Calculated properties

Task: estimate the DFT-r2SCAN result for monoclinic LiMg3Sc8 (space group Cm).
Answer: mean Mg–neighbor distance (12 nearest neighbors) 3.214 angstrom and mean Li–neighbor distance (12 nearest neighbors) 3.216 angstrom

Q: What does DFT-r2SCAN give for monoclinic Li3MgSc8 (space group Cm)?
A: The mean Mg–neighbor distance (12 nearest neighbors) is 3.182 angstrom and the mean Li–neighbor distance (12 nearest neighbors) is 3.185 angstrom.